Crystal; Space group; System; Functional; Remark; Total spin population on the O atoms [electrons]; Total spin population on the Pt atoms [electrons]; Total spin population on the Sr atoms [electrons]; Total spin population on the Ti atoms [electrons]
tetragonal SrTiO₃; I4/mcm, no. 140; Pt substitutional on Ti, defect charge +1, electron spin 1/2, point symmetry ~C1; PBEsol on HSE06 geometries; some of the distortion may be the host's own; 0.64; 0.36; 0.01; -0.01